DFT results

| Formula | Space group | System | Method | Remark | O–C distance to the 2 nearest C neighbors [Å] | O–C stretching force constant for the 2 nearest C neighbors [eV/Å²] | Distance from O to each of its 3rd to 4th closest C neighbors [Å] | O–C bond-stretching force constant k (3rd–4th closest C atoms) [eV/Å²] |
|---|---|---|---|---|---|---|---|---|
| C | Fd-3m | O on C's site, neutral, 2 unpaired electrons | HSE06 | from a small supercell, whose images affect the defect strongly | 1.41 | 18.0 | 2.01 | 6.7 |